formula & system & theory & remark & result \\
\hline
the aqueous equilibrium [Zr(OH)2(H2O)6]²⁺ + C2H4O2 ⇌ [Zr(C2H3O2)(OH)(H2O)5]²⁺ + 2 H2O & ligand, in any protonation state: acetate & DLPNO-CCSD(T)/CBS//B3LYP-D4 plus ωB97M-V/SMD solvation with no outer waters & not checked against measurements, and ωB97M-V/SMD's mean absolute error on binding constants is 9.3 log units & logarithmic equilibrium constant log K at 25 °C 5.2 \\
aqueous equilibrium [WO3(OH)]⁻ + C6H5NO2 ⇌ [WO2(C6H4NO2)(OH)2]⁻ & ligand, in any protonation state: picolinate & r2SCAN-D4/SMD//B3LYP-D4 with no outer waters & not checked against measurements, and ωB97M-V/SMD's mean absolute error on binding constants is 9.3 log units & logarithmic equilibrium constant log K at 25 °C 4.0 \\
the aqueous equilibrium [TaO(OH)3(H2O)2] + C5H9NO4 ⇌ [Ta(C5H8NO4)(OH)4(H2O)] + H2O & ligand, in any protonation state: L-glutamate & r2SCAN-D4/SMD//B3LYP-D4 with 12 explicit outer waters & not checked against measurements, and ωB97M-V/SMD's mean absolute error on binding constants is 2.5 log units & logarithmic equilibrium constant log K at 25 °C 1.0 \\
aqueous complexation reaction [TiO(OH)4]²⁻ + C4H6O5 = [Ti(C4H3O5)(OH)3]²⁻ + 2 H2O & ligand, in any protonation state: L-malate & ωB97M-V/SMD//B3LYP-D4 with 12 explicit outer waters plus a DLPNO-CCSD(T) correction found without them & not checked against measurements, and ωB97M-V/SMD's mean absolute error on binding constants is 2.5 log units & logarithmic equilibrium constant log K at 25 °C 12.7 \\
the aqueous equilibrium [RuO(OH)4] + C6H8O7 ⇌ [RuO2(C6H6O7)(H2O)] + 2 H2O & ligand, in any protonation state: citrate & PBE0-D3(BJ)/SMD//B3LYP-D4 with no outer waters & not checked against measurements, and ωB97M-V/SMD's mean absolute error on binding constants is 9.3 log units & logarithmic equilibrium constant log K at 25 °C 2.6 \\
[Ge(C2H4NO2)(OH)5]²⁻(aq) + C2H5NO2(aq) ⇌ [Ge(C2H4NO2)2(OH)4]²⁻(aq) + H2O & ligand, in any protonation state: glycinate & ωB97M-V/SMD//B3LYP-D4 with no outer waters & not checked against measurements, and ωB97M-V/SMD's mean absolute error on binding constants is 9.3 log units & logarithmic equilibrium constant log K at 25 °C 1.8; ΔG° of reaction at 25 °C -10.4 kJ/mol \\
ligand substitution in aqueous medium ([Zr(OH)4(H2O)2] + C5H2F6O2 ⇄ [Zr(C5HF6O2)(OH)3(H2O)] + 2 H2O) & ligand, in any protonation state: hexafluoroacetylacetonate & LC-ωPBE-D3(BJ)/SMD//B3LYP-D4 with no outer waters & not checked against measurements, and ωB97M-V/SMD's mean absolute error on binding constants is 9.3 log units & logarithmic equilibrium constant log K at 25 °C 11.1 \\
aqueous equilibrium [WO3(OH)]⁻ + C6H6O ⇌ [WO2(C6H5O)(OH)2]⁻ & ligand, in any protonation state: phenolate & r2SCAN-D4/SMD//B3LYP-D4 with no outer waters & not checked against measurements, and ωB97M-V/SMD's mean absolute error on binding constants is 9.3 log units & logarithmic equilibrium constant log K at 25 °C -3.2 \\